Simulation summary

NiCp adsorbed on Ni(111)
functional: rev-vdW-DF2
nearest-neighbour distance from adsorbate Ni to surface Ni: 2.32 Å
r(Ni–C) within the adsorbate: 2.10 Å
C-C bond length of the adsorbed species: 1.43 Å

Ni(CO)3 adsorbed on Al/Ni-terminated NiAl(110) precovered with 5.3 Al(CH3) per nm², 0.94 nm² cell
functional: rev-vdW-DF2
nearest-neighbour distance from adsorbate Ni to surface Ni: 2.51 Å
d(Ni_ads–Al_surf), shortest: 2.63 Å
d(C_ads–Ni_surf), shortest: 1.83 Å
longest Ni–C bond in the adsorbed species: 1.99 Å
longest C–O bond in the adsorbed species: 1.18 Å